{"compound": "a-InGaO (In:Ga = 1:1)", "system": "O atom (bonded to 1 In and 2 Ga; 3.14 Å from the defect) at interstitial H (charge -1; as H on metal; nearest metals Ga at 1.6 Å, Ga at 2.5 Å, Ga at 2.5 Å, In at 2.9 Å and Ga at 3.2 Å)", "method": "LAK on r2SCAN geometries", "remark": "such values missed their lab check; a learned potential made the glass; usually not the lowest form at this charge", "¹⁷O QCC (C_Q) [MHz]": 5.76}
{"compound": "amorphous form of InGaZnO4", "system": "O atom (bonded to 3 In; 3.24 Å from the defect) at interstitial H (charge +1; as a hydroxyl; nearest metals In at 2.6 Å, In at 2.6 Å, In at 2.8 Å, Ga at 3.3 Å and In at 3.3 Å)", "method": "LAK on r2SCAN geometries", "remark": "such values missed their lab check; a learned potential made the glass", "¹⁷O QCC (C_Q) [MHz]": 4.31}
{"compound": "In-Ga-Zn oxide (amorphous, 5:1:3 metal atomic ratio)", "system": "O atom (bonded to 4 In; to 3 In and 1 Zn without the defect; 2.59 Å from the defect) at an O vacancy holding two H (charge 0; as two H on metals; the missing O was bonded to 3 In and 1 Zn; nearest metals In at 2.0 Å, In at 2.5 Å, Zn at 2.5 Å, In at 2.7 Å and In at 2.8 Å)", "method": "LAK on r2SCAN geometries", "remark": "such values missed their lab check; a learned potential made the glass; includes a lasting rearrangement of the glass", "¹⁷O QCC (C_Q) [MHz]": 3.63}
{"compound": "In-Ga-Zn oxide (amorphous, 10:1:1 metal atomic ratio)", "system": "O atom (bonded to 3 In and 1 Zn; 3.34 Å from the defect) at an O vacancy (charge 0; the missing O was bonded to 4 In; nearest metals In at 1.9 Å, In at 2.1 Å, In at 2.3 Å, In at 2.3 Å and In at 3.4 Å)", "method": "LAK on r2SCAN geometries", "remark": "such values missed their lab check; a learned potential made the glass", "¹⁷O QCC (C_Q) [MHz]": 2.19}